Computed values

When a Zn atom (bonded to 4 O; to 3 O without the defect; 3.53 Å from the defect) at an O vacancy holding one H (charge +1; as H on metal; the missing O was bonded to 1 Ga and 3 Zn; nearest metals Zn at 1.7 Å, Zn at 1.9 Å, Zn at 2.2 Å, Ga at 2.9 Å and Zn at 2.9 Å) in amorphous In-Ga-Zn-O (In:Ga:Zn = 1:3:6) is calculated with LAK on r2SCAN geometries (remark: such values missed their lab check; a learned potential made the glass), the QCC C_Q for Zn-67 is 37.0 MHz.
When an In atom (bonded to 6 O; to 5 O without the defect; 3.69 Å from the defect) at interstitial H (charge +1; as a hydroxyl; nearest metals In at 2.6 Å, In at 2.6 Å, In at 2.7 Å, In at 3.2 Å and In at 3.5 Å) in amorphous In-Ga-Zn-O (In:Ga:Zn = 4:1:1) is calculated with r²SCAN (remark: such values missed their lab check, which had only other elements; a learned potential made the glass; the structure isn't a minimum in HSE06), the C_Q(¹¹⁵In) is -238 MHz and the quadrupolar asymmetry parameter η_Q is 0.36.
When gaseous TeH(OEt) is calculated with PBE0-D3(BJ), the r(Te-H) between the central atom and the ligand is 1.669 Å, the r(Te-O) between the central atom and the ligand is 1.955 Å, the intrinsic atomic orbital partial charge on the central tellurium is 0.45 e and the Bader charge of the central Te atom is 0.78 e.
We ran LDA on r2SCAN+rVV10 geometries on La_Hf at the 180° domain wall on (100) in polar orthorhombic HfO₂ (space group Pca2_1) (tetragonal motif maintained across the boundary, polar layers not offset, defect with charge -1 at (0, 0, 0) in the paraelectric parent cell, 51 Å² of boundary per defect, boundary motion via O ions shifting inside their own cation tetrahedra) (remark: not checked against measurements; the wall slides freely from some places; the fixed cell favours places midway through a step; depends on the cell's width; uncorrected for its images' field, which can attract the wall) and found that its maximum cumulative energy rise as the domain wall passes the defect, easier direction is 0.481 eV and its overall activation energy for the domain wall to cross the defect, harder direction is 0.488 eV.
We ran PBEsol on rescaled r2SCAN geometries on Cl in an interstitial position (Clᵢ) in cubic TaC [Fm3̄m, No. 225] (most stable site, Cl takes a site of C and pushes that atom out, Cl next to 6 C and 6 Ta, host C displaced off the lattice sites, Cl taken from HCl with release of H2) (remark: not checked against measurements; the small cell strains the interstitial, raising its energy) and found that its solution energy E_sol excluding zero-point energy is 9.17 eV and its solution energy E_sol with r²SCAN ZPE is 9.18 eV.
We ran rev-vdW-DF2//r2SCAN+rVV10 on the reaction [C4H9O3P]H* + HfCp(NMe2)3 → [C4H9O3P]Hf(C5H5)(NMe2)2* + HNMe2 (HfCp(NMe2)3 = (cyclopentadienyl)tris(dimethylamido)hafnium) at a full inhibitor layer of butylphosphonic acid (bound by BuPO3H2 → PC4H10O3* + ½ H2; 5.4 per nm²), less one molecule per cell, on clean Cu(111) surface (simulation cell cross-section 1.48 nm²) (remark: not checked against measurements; from a constrained structure, not a true saddle; the reference layer relaxed to a lower form) and found that its ΔE_TS (vs. separated reactants) is 1.65 eV and its energy barrier with respect to the adsorbed state is 2.13 eV.
We ran LC-ωPBE-D3(BJ)/SMD//B3LYP-D4 on neutral hydrolysis of the Si–C bond of the SiC or SiCO model cluster SiF₃-CH₂SiH₃ in water (extra explicit H2O: 3, medium: pure water, path: associative, not the lowest found) (remark: this method missed its lab check) and found that its ΔG‡ at 25 °C (maximum rise in G from the reactants or any prior minimum) is 147.7 kJ mol⁻¹.
We ran PBEsol ΔSCF on r2SCAN+rVV10 geometries on a C atom (bonded to O and 2 C) of intact adsorbed acetylacetone (enol) on hydroxylated (1̄11) face of monoclinic-phase HfO₂ bearing 2.3 terminal and 2.3 bridging OH groups per square nanometer (0.76 nm⁻² coverage) (remark: not checked against measurements; at best metastable, as a reacted form is lower; a bond of the surface opens) and found that its E_B(C 1s) − E_B(C 1s of Hacac gas, site bonded to O and 2 C with heavy atoms at 1.25, 1.43 and 1.50 Å) is -1.63 eV.